With transition-state theory on RPBE//r²SCAN+rVV10, we obtain for the reaction Cl* + H* → HCl(g) (recombinative desorption) at two top atoms that face each other across a trough (Si-Cl and Si-H) on H/Si(110) surface, H-covered everywhere but the reaction site (1.25 nm² surface cell) (remark: r2SCAN+rVV10 missed its lab check on barriers) a log10 k (k in s⁻¹) at 400 °C of -5.6, a log10 k (k in s⁻¹) at 600 °C of -1.1, a log10 k (k in s⁻¹) at 800 °C of 1.8 and a log10 k (k in s⁻¹) at 1000 °C of 3.7. Calculations on the etch step (*O)SiF3 + SF4(g) → *OSF3 + SiF4(g) (SF4 breaking the last Si-O back bond; once the site has reacted with 1 HF) on low-quartz SiO2 (0001) surface covered with geminal silanols at 9.7 OH groups per nm² (1.44 nm² surface cell) with transition-state theory on HSE06-D3(BJ)//r²SCAN+rVV10 (remark: r2SCAN+rVV10 missed its lab check on barriers; the saddle may be that of another motion; this method's largest rise lies between other states) yield a log10 of the rate constant in per second for surmounting the barrier from an intermediate at 25 °C of -13.9 and a log10 of the rate constant in per second for surmounting the barrier from an intermediate at 250 °C of -2.2. With transition-state theory on rev-vdW-DF2//r²SCAN+rVV10, we obtain for the reaction GeH3C4H9(g) → GeH2C4H9* + H* (dissociative adsorption; GeH2C4H9 goes to the Ge adatom and H to the Ge rest atom) at an adatom and the nearest rest atom (bare Ge and bare Ge) on clean Ge(111) 2×2 surface with Ge adatoms (1.66 nm² surface cell) (remark: r2SCAN+rVV10 missed its lab check on barriers) a log10 k (s⁻¹) for barrier crossing from the adsorbed state, 300 °C of 4.5, a log10 k (s⁻¹) for barrier crossing from the adsorbed state, 400 °C of 5.7 and a log10 k (s⁻¹) for barrier crossing from the adsorbed state, 500 °C of 6.5. Calculations on the reaction O-H* + O-Y(OH)2* → (O)2Y(OH)* + H2O (condensation; following O-H* + YCp3 → O-Y(C5H5)2* + CpH and then O-Y(C5H5)2* + H2O → O-Y(C5H5)(OH)* + CpH and then O-Y(C5H5)(OH)* + H2O → O-Y(OH)2* + CpH; the grafted Y is bonded to one O and two OH of the surface) on hydroxylated α-Al2O3(0001), with 15.3 bridging OH per nm² (1.37 nm² supercell) with transition-state theory on r²SCAN+rVV10 (remark: not checked against measurements; the products lie above the transition state) yield a log₁₀ k at 100 °C (barrier crossing, k in s⁻¹) of 4.9, a log₁₀ k at 200 °C (barrier crossing, k in s⁻¹) of 6.5, a log₁₀ k at 300 °C (barrier crossing, k in s⁻¹) of 7.5 and a log₁₀ k at 400 °C (barrier crossing, k in s⁻¹) of 8.3. Calculations on the reaction CH3* + H* → CH4(g) (recombinative desorption) at neighbouring atoms of two dimers in one row (Ge-CH3 and Sn-H) on otherwise H-covered Ge(001)-2×1 (2.56 nm² cell) with transition-state theory on HSE06-D3(BJ)//r²SCAN+rVV10 with a ωB97M-V cluster correction (remark: r2SCAN+rVV10 missed its lab check on barriers) yield a log10 k (k in s⁻¹) at 300 °C of -10.0, a log10 k (k in s⁻¹) at 400 °C of -6.5 and a log10 k (k in s⁻¹) at 500 °C of -4.0. Calculations on the reaction H* + H* → H2(g) (recombinative desorption) at neighbouring atoms of two dimers in one row (Ge-H and Si-H) on hydrogen-terminated Ge(001)-2×1 surface (2.56 nm² surface cell) with transition-state theory on r²SCAN+rVV10 (remark: this method missed its lab check on barriers) yield a log10 k (k in s⁻¹) at 300 °C of -3.8, a log10 k (k in s⁻¹) at 400 °C of -1.3 and a log10 k (k in s⁻¹) at 500 °C of 0.7. With transition-state theory on RPBE//r²SCAN+rVV10, we obtain for the reaction F* + H* → HF (ligand's removal by adsorbed hydrogen; following HF → F* + H*) on bare Ta(110) (1.23 nm² cell) (remark: not checked against measurements) a log10 k (k in s⁻¹) at 100 °C of -17.5, a log10 k (k in s⁻¹) at 200 °C of -10.7, a log10 k (k in s⁻¹) at 300 °C of -6.3 and a log10 k (k in s⁻¹) at 400 °C of -3.2. Calculations on the reaction N-H* + WF6 → N-WF5* + HF (first ligand exchange) on NH-terminated TiN(111) with NH at every N site of the next layer (0.93 nm² surface cell) with transition-state theory on rev-vdW-DF2//r²SCAN+rVV10 (remark: r2SCAN+rVV10 missed its lab check on barriers; a higher saddle may lie on the way; a lower path may exist; the products lie above the transition state) yield a log10 k (s⁻¹) for barrier crossing from the adsorbed state, 400 °C of -1.0. Calculations on the reaction N-SiHCl2* + NH2 → N-SiHCl(NH2)* + Cl (ligand's substitution by a radical; following N-H* + SiHCl3 → N-SiHCl2* + HCl; the grafted Si is bonded to one NH of the surface) on β-Si3N4(0001) surface with 6.0 NH2/nm² and 6.0 NH/nm² (1.50 nm² surface cell) with transition-state theory on HSE06-D3(BJ)//r²SCAN+rVV10 (remark: not checked against measurements; a barrierless path may exist; a higher saddle may lie on the way; a lower path may exist; an electron probably moves on adsorption; its electronic state is in doubt; the surface has already gained unpaired spins) yield a log10 k (s⁻¹) for barrier crossing from the adsorbed state, 100 °C of 6.0, a log10 k (s⁻¹) for barrier crossing from the adsorbed state, 200 °C of 7.6, a log10 k (s⁻¹) for barrier crossing from the adsorbed state, 300 °C of 8.6 and a log10 k (s⁻¹) for barrier crossing from the adsorbed state, 400 °C of 9.4. With transition-state theory on HSE06-D3(BJ)//r²SCAN+rVV10, we obtain for the reaction CH3* + H* → CH4(g) (recombinative desorption) at two neighbouring top atoms (C-CH3 and C-H) on diamond(111) that is otherwise H-covered (0.88 nm² supercell) (remark: r2SCAN+rVV10 missed its lab check on barriers; a spin crossing wasn't calculated) a log₁₀ k at 700 °C (barrier crossing, k in s⁻¹) of -3.3, a log₁₀ k at 900 °C (barrier crossing, k in s⁻¹) of 0.0 and a log₁₀ k at 1100 °C (barrier crossing, k in s⁻¹) of 2.3. Calculations on the reaction F* + BF2* → BF3 (ligand's removal by a reducing agent's fragment; following BF3 → BF2* + F*; the grafted B is bonded to two Co of the surface) on clean Co(0001) (0.84 nm² surface cell) with transition-state theory on r²SCAN+rVV10 (remark: not checked against measurements) yield a log10 k (k in s⁻¹) at 100 °C of 6.6, a log10 k (k in s⁻¹) at 200 °C of 7.9, a log10 k (k in s⁻¹) at 300 °C of 8.8 and a log10 k (k in s⁻¹) at 400 °C of 9.4. With transition-state theory on r²SCAN+rVV10, we obtain for the reaction Cl* + H* → HCl(g) (recombinative desorption) at the two atoms of one dimer (Ga-Cl and As-H) on otherwise clean GaAs(001)-c(4×4)α (for the centre dimer of a block in a cell of 1.28 nm²) (remark: this method missed its lab check on barriers) a log10 k (k in s⁻¹) at 400 °C of 5.3, a log10 k (k in s⁻¹) at 550 °C of 6.7 and a log10 k (k in s⁻¹) at 700 °C of 7.7. Calculations on the ligand transfer O* + SiF4 → O-SiF3* + F*, which hands F to a top Zn atom (originally bonded to 3 O) on bare wz-ZnO(10-10) (1.34 nm² surface cell) with transition-state theory on rev-vdW-DF2//r²SCAN+rVV10 (remark: not checked against measurements; a higher saddle may lie on the way; the saddle covers only a later part of the step) yield a log10 k (k in s⁻¹) at 150 °C, starting from the adsorbed state of 8.2, a log10 k (k in s⁻¹) at 250 °C, starting from the adsorbed state of 9.1 and a log10 k (k in s⁻¹) at 350 °C, starting from the adsorbed state of 9.8. Calculations on the reaction H* + H* → H2(g) (recombinative desorption) at two bonded surface atoms (Ga-H and N-H) on otherwise clean GaN(10-10) slab with a single Mg atom in the nearest like top site that has no bond to the site (1.32 nm² surface cell) with transition-state theory on HSE06-D3(BJ)//r²SCAN+rVV10 (remark: r2SCAN+rVV10 missed its lab check on barriers) yield a log10 k (k in s⁻¹) at 700 °C of 1.8, a log10 k (k in s⁻¹) at 900 °C of 3.8 and a log10 k (k in s⁻¹) at 1100 °C of 5.2. With transition-state theory on r²SCAN+rVV10, we obtain for the reaction AsH2C(CH3)3(g) → AsHC(CH3)3* + H* (dissociative adsorption) at the two atoms of one dimer (bare As and bare As) on bare c(4×4)β-reconstructed AlAs(001) surface (for the centre dimer of a block in a cell of 1.28 nm²) (remark: this method missed its lab check on barriers) a log10 k (s⁻¹) for barrier crossing from the adsorbed state, 400 °C of 0.2, a log10 k (s⁻¹) for barrier crossing from the adsorbed state, 550 °C of 2.5 and a log10 k (s⁻¹) for barrier crossing from the adsorbed state, 700 °C of 4.1. Calculations on the reaction PH2C(CH3)3(g) → PHC(CH3)3* + H* (dissociative adsorption; PHC(CH3)3 goes to the In atom and H to the As atom) at two bonded surface atoms (bare In and bare As) on clean InAs (110) (1.57 nm² surface cell) with transition-state theory on rev-vdW-DF2//r²SCAN+rVV10 (remark: r2SCAN+rVV10 missed its lab check on barriers) yield a log10 k (s⁻¹) for barrier crossing from the adsorbed state, 400 °C of 2.9, a log10 k (s⁻¹) for barrier crossing from the adsorbed state, 550 °C of 4.7 and a log10 k (s⁻¹) for barrier crossing from the adsorbed state, 700 °C of 6.0. With transition-state theory on rev-vdW-DF2//r²SCAN+rVV10, we obtain for the reaction OH* + H2S → SH* + H2O (surface group's replacement) on hydroxylated anatase TiO2(001) with 4.7 terminal OH/nm² (1.28 nm² surface cell) (remark: not checked against measurements; the products lie above the transition state) a log10 k (s⁻¹) for barrier crossing from the adsorbed state, 300 °C of 5.2 and a log10 k (s⁻¹) for barrier crossing from the adsorbed state, 400 °C of 6.3. Calculations on the reaction Fe(CO)5 → Fe(CO)4* + CO (neutral ligand's displacement) on hydroxylated monoclinic HfO2(-111), with 2.3 terminal OH and 2.3 bridging OH per nm² (1.31 nm² cell) with transition-state theory on r²SCAN+rVV10 (remark: not checked against measurements) yield a log10 k (s⁻¹) for barrier crossing from the adsorbed state, 300 °C of 1.3 and a log10 k (s⁻¹) for barrier crossing from the adsorbed state, 400 °C of 3.1. Calculations on the reaction N-GaMe2* + NH2 → N-GaMe(NH2)* + Me (ligand's substitution by a radical; following N-H* + GaMe3 → N-GaMe2* + CH4; the grafted Ga is bonded to one N and one NH2 of the surface) on GaN(10-10) surface terminated by one NH2 per top-layer Ga and one H per top-layer N (0.99 nm² surface cell) with transition-state theory on r²SCAN+rVV10 (remark: not checked against measurements) yield a log10 k (s⁻¹) for barrier crossing from the adsorbed state, 300 °C of 3.3. With transition-state theory on HSE06-D3(BJ)//r²SCAN+rVV10, we obtain for the reaction AlCl3(g) → AlCl2* + Cl* (dissociative adsorption; AlCl2 goes to the N atom and Cl to the In atom) at two bonded surface atoms (bare In and bare N) on clean InN (10-10) (1.61 nm² surface cell) (remark: r2SCAN+rVV10 missed its lab check on barriers; the saddle may be that of another motion) a log10 k (s⁻¹) for barrier crossing from the adsorbed state, 400 °C of 8.2, a log10 k (s⁻¹) for barrier crossing from the adsorbed state, 550 °C of 9.0 and a log10 k (s⁻¹) for barrier crossing from the adsorbed state, 700 °C of 9.6. Calculations on the reaction Sn (adatom) + Si (top layer) → Sn (top layer) + Si (adatom) (an adatom's exchange into the top layer) on clean Si(001)-(2×1) under +1.5% biaxial strain (2.44 nm² surface cell) with transition-state theory on HSE06-D3(BJ)//r²SCAN+rVV10 (remark: not checked against measurements; a higher saddle may lie on the way; its electronic state is in doubt) yield a log10 k (k in s⁻¹) at 400 °C of 3.2, a log10 k (k in s⁻¹) at 600 °C of 5.4, a log10 k (k in s⁻¹) at 800 °C of 6.8 and a log10 k (k in s⁻¹) at 1000 °C of 7.7. Calculations on the reaction O-H* + Sn(dmamp)2 → O-Sn(dmamp)* + Hdmamp (first ligand exchange; dmamp = 1-dimethylamino-2-methyl-2-propoxo) on rutile SnO2(110), hydroxylated with 4.7 terminal OH/nm² and 4.7 bridging OH/nm² (1.29 nm² surface cell) with transition-state theory on HSE06-D3(BJ)//r²SCAN+rVV10 (remark: r2SCAN+rVV10 missed its lab check on barriers; a lower path may exist; crowded by its periodic images; its electronic state is in doubt; sensitive to the slab's thickness) yield a log10 k (s⁻¹) for barrier crossing from the adsorbed state, 100 °C of 5.2, a log10 k (s⁻¹) for barrier crossing from the adsorbed state, 200 °C of 6.8, a log10 k (s⁻¹) for barrier crossing from the adsorbed state, 300 °C of 7.9 and a log10 k (s⁻¹) for barrier crossing from the adsorbed state, 400 °C of 8.7. Calculations on the reaction In(CH3)2* → InCH3* + CH3* (decomposition of an adsorbed fragment; the group's CH3 moves to a surface Al atom that is three or more bonds from its site, and its In atom bonds to a surface N atom that is two bonds from its site) at two bonded surface atoms (Al-H and N-In(CH3)2) on AlN(10-10) slab, otherwise clean (1.23 nm² supercell) with transition-state theory on HSE06-D3(BJ)//r²SCAN+rVV10 (remark: r2SCAN+rVV10 missed its lab check on barriers; the saddle may be that of another motion) yield a log₁₀ k at 1600 °C (barrier crossing, k in s⁻¹) of 12.7. With transition-state theory on ωB97M-V//r²SCAN+rVV10, we obtain for the ligand transfer F* + Hacac → acac* + HF, which hands acac to a top Al atom (originally bonded to 5 F) on amorphous form of AlF3 (1.39 nm² surface cell) (remark: r2SCAN+rVV10 missed its lab check on barriers; a higher saddle may lie on the way; a lower path may exist; one site of one small amorphous model; the barrier may be largely the molecule's release from another site; the products lie above the transition state) a log10 k (k in s⁻¹) at 150 °C, starting from the adsorbed state of -5.5, a log10 k (k in s⁻¹) at 250 °C, starting from the adsorbed state of -1.8 and a log10 k (k in s⁻¹) at 350 °C, starting from the adsorbed state of 0.6.